formula  space group  theory  width of the hyperbolic range of photon energy [eV]  chroma C*  lightness L*  redness a*  yellowness b*  least plasma energy over polarisations [eV]
thorium monoantimonide  Pm-3m, #221  r²SCAN  0.00  5  77  -3  -4  3.57